Calculations on hexagonal YPd4Ga6 (P-6m2, no. 187) with DFT-r2SCAN yield a CIE 1976 lightness of 85, an a* (CIELAB colour) of -1, a CIE 1976 b* coordinate of 9 and a chroma C* of 9.
Calculations on orthorhombic Ag5PTe2S4 (Amm2, no. 38) with DFT-r2SCAN yield a CIE 1976 lightness of 63, an a* (CIELAB colour) of 4, a CIE 1976 b* coordinate of 2 and a chroma C* of 5.
Calculations on Ba2CaPt7Al2 (R-3m) with DFT-r2SCAN yield a CIE 1976 lightness of 79, an a* (CIELAB colour) of -2, a CIE 1976 b* coordinate of 4 and a chroma C* of 5.
Calculations on tetragonal LaNb4O6 (P4/mmm, no. 123) with DFT-r2SCAN yield a CIE 1976 lightness of 72, an a* (CIELAB colour) of 1, a CIE 1976 b* coordinate of 11 and a chroma C* of 11.
With DFT-r2SCAN, we obtain for rhombohedral MgPd3In3 (R-3m, no. 166) a CIE 1976 lightness of 79, an a* (CIELAB colour) of 0.00, a CIE 1976 b* coordinate of 6 and a chroma C* of 6.
With r²SCAN+rVV10, we obtain for hexagonal Ni2SnTe2 (P6_3/mmc, no. 194) a CIE 1976 lightness of 76, an a* (CIELAB colour) of -3, a CIE 1976 b* coordinate of -2 and a chroma C* of 4.
Calculations on Y2AgAu2 (P4/mbm) with DFT-r2SCAN yield a CIE 1976 lightness of 80, an a* (CIELAB colour) of 2, a CIE 1976 b* coordinate of 20 and a chroma C* of 20.
Calculations on orthorhombic Y6Mg5Sn (Cmmm, no. 65) with DFT-r2SCAN yield a CIE 1976 lightness of 78, an a* (CIELAB colour) of 2, a CIE 1976 b* coordinate of 0.00 and a chroma C* of 2.
With DFT-r2SCAN, we obtain for tetragonal SrMg11 (I4_1/amd, no. 141) a CIE 1976 lightness of 94, an a* (CIELAB colour) of 0.00, a CIE 1976 b* coordinate of -1 and a chroma C* of 1.
Calculations on tetragonal Ca2TaPt4Ga3 (P-4m2, no. 115) with DFT-r2SCAN yield a CIE 1976 lightness of 80, an a* (CIELAB colour) of -1, a CIE 1976 b* coordinate of 8 and a chroma C* of 8.
With DFT-r2SCAN, we obtain for Pd4Sb (Cmmm) a CIE 1976 lightness of 80, an a* (CIELAB colour) of 0.00, a CIE 1976 b* coordinate of 3 and a chroma C* of 3.
With DFT-r2SCAN, we obtain for orthorhombic YNi4Sn (Cmmm, no. 65) a CIE 1976 lightness of 82, an a* (CIELAB colour) of 0.00, a CIE 1976 b* coordinate of 8 and a chroma C* of 8.